Simulation summary

* Eu2O2Te (space group No. 164): GGA-PBEsol formation enthalpy -2.6 eV/atom
* KNaPuCl6 (space group No. 8): MGGAC largest on-site spin moment 4.284 μB
* monoclinic benzene (C6H6) (space group P21/c), at 0.5 GPa: r2SCAN+D3(BJ) calculated energy band gap 4.4 eV
* TaAg (space group No. 129): HSE06 electronic density of states near the Fermi level (within about 0.2 eV) 0.673 states/eV per atom, Fermi velocity averaged over the Fermi surface 4.926 10⁵ m/s
* KPbCoH6 (space group No. 8): r2SCANh calculated lowest direct band-gap energy E_dir 2.864 eV
* MgLaPd2 (space group No. 166): GGA-PBEsol reflectivity R(λ = 589 nm) 48.60 %, refractive index at 589 nm 2.188, imaginary refractive index (589 nm) 2.620, refractive index at 193 nm 1.041, imaginary refractive index (193 nm) 1.821
* Ga2Al3B3P8 (space group No. 187): r2SCAN+D3(BJ) mean atomic volume 17 Å3/atom
* C22H4F8O2 (space group No. 2): r2SCAN+D3(BJ) lowest zone-center optical phonon frequency (negative if imaginary) 35.02 1/cm